{"compound": "Al₃CuRh₄", "space_group": "Pmmm", "system": "Li substituting for Cu, substitution level 1/4", "method": "MACE-MPA-0 (machine-learned potential)", "substitution energy [eV]": -0.57}